First-principles data

According to rev-vdW-DF2, the Rh(C2H4)2(acac) adsorbate on Rh(111) in the presence of 5.7 pre-adsorbed NH per nm² (1.57 nm² cell, acac: acetylacetonate) has a longest Rh-C bond length within the adsorbate of 2.13 Å, a longest C-C bond length within the adsorbate of 1.50 Å, a Rh-O bond length within the adsorbate of 2.04 Å and a C-O bond length within the adsorbate of 1.29 Å.